formula  space group  case  functional  remark  result
In₅AlP₄Sb₂  #156  As_Sb (site 1 of 2), 1 in 6  PBEsol  -  computed E_gap (HOMO-LUMO) 0.000 eV
KClF₆  #148  Se_Cl, 1 in 4  HSE06  -  computed E_gap (HOMO-LUMO) 1.955 eV; total magnetic moment per cell 1 μ_B; largest local spin magnetic moment μ_spin 0.164 μ_B
TiSn₂S₂Se₄  #8  Bi_Se (site 1 of 4), 1 in 12  r²SCAN+D3(BJ)+SOC  -  computed E_gap (HOMO-LUMO) 0.000 eV
Ag₂CdSnS₂Se₂  #42  Br_S, 1 in 8  HSE06  -  computed E_gap (HOMO-LUMO) 0.000 eV
Ca₂Nb₂O₇  #227  Ag_Ca, 1 in 8  HSE06  -  computed E_gap (HOMO-LUMO) 1.775 eV; total magnetic moment per cell 1 μ_B; largest local spin magnetic moment μ_spin 0.448 μ_B
WMoS₂Te₂  -  neutral V_W in a sheet, 36-atom cell  PBEsol  -  computed E_gap (HOMO-LUMO) 0.084 eV
Cd2Sn2AsSb3  C2  neutral He interstitial, 32-atom cell  r2SCAN  -  computed E_gap (HOMO-LUMO) 0.000 eV
TiSnSe₄  #13  -  r²SCAN+D3(BJ)  -  computed E_gap (HOMO-LUMO) 0.145 eV
Li₁₂Cu₃Se₂Br₁₃  #1  close pair  HSE06  -  computed E_gap (HOMO-LUMO) 1.934 eV
Cd₄Zn₄Se₇Te  #156  Sb_Se (site 7 of 7), 14.3% Sb  LDA  -  computed E_gap (HOMO-LUMO) 0.000 eV
SnSi₁₀C  #6  neutral V_C, 48-atom cell  r2SCAN  -  computed E_gap (HOMO-LUMO) 0.000 eV
Cd₂Hg₂STe₃  #25  As_Te (site 1 of 3), 1 in 12  r2SCAN  -  computed E_gap (HOMO-LUMO) 0.000 eV
Cu2WO5  C2/m  S substituting for O (4-fold site), 1 in 20  HSE06  -  computed E_gap (HOMO-LUMO) 2.387 eV; total magnetic moment per cell 8 μ_B; largest local spin magnetic moment μ_spin 0.769 μ_B
GeBiTe3  P-31m  -  rVV10  -  computed E_gap (HOMO-LUMO) 0.025 eV
wurtzite-stannite Cu₂CdSnS₄  -  -  GW (G₀W₀@r²SCAN)  -  computed E_gap (HOMO-LUMO) 0.330 eV
orthorhombic Cu₃AsS₄  -  Sb_Cu (site 1 of 2), 1 in 12  PBEsol  -  computed E_gap (HOMO-LUMO) 0.191 eV
TiMnCoSn  #216  neutral Mn_Co, 32-atom cell  mBEEF  doubtful: the moment doesn't fit the electron count, so bands are partly filled on this k-mesh  computed E_gap (HOMO-LUMO) 0.000 eV
Ga9NAs8  P31m  neutral Ga vacancy (site 3 of 4), 36-atom cell  r2SCAN  -  computed E_gap (HOMO-LUMO) 0.000 eV
SnGe₇Se₇Te  #25  -  PBEsol  -  computed E_gap (HOMO-LUMO) 0.000 eV
AgSnAsTe₃  #11  Si_As, 25% Si  PBEsol  -  computed E_gap (HOMO-LUMO) 0.000 eV
Sn₂HfF₈  -  Ga_Sn in a sheet, 1 in 8  BLYP  -  computed E_gap (HOMO-LUMO) 0.857 eV
Mg2Cd2SeTe3  R3m  In substituting for Cd (next to 4 Te), 1 in 8  HSE06  -  computed E_gap (HOMO-LUMO) 0.000 eV
Ga4AlAsSb4  Cm  neutral Sb-on-Ga antisite (site 2 of 4), 30-atom cell  HSE12s  doubtful: the k-points may have missed a band edge, or a crossing of bands  computed E_gap (HOMO-LUMO) 0.410 eV
Ge₂Si  #157  -  PBEsol  -  computed E_gap (HOMO-LUMO) 0.119 eV